At the HSE06 level, Ba$_{2}$Mg$_{6}$Si$_{2}$Ge (space group No. 8) (remark: doubtful: it includes the strain energy of another functional's geometry) shows a heat of formation of -0.3 eV/atom.